{"compound": "CH3CH(CH3)OH* → CH3CH(CH3)O* + H* on Ru(0001) precovered with 0.6 cymene nm⁻²", "system": "1.59 nm² cell, cymene: p-cymene", "method": "harmonic transition-state theory on r2SCAN+rVV10//rev-vdW-DF2", "remark": "the same calculation in rev-vdW-DF2 missed its lab check on clean surfaces' barriers; any barrier to entering the layer is left out; may be too fast, as any rise to the separated fragments isn't counted", "log10 of the reaction probability per collision from the gas (300 °C, if the layer doesn't block it)": -0.1}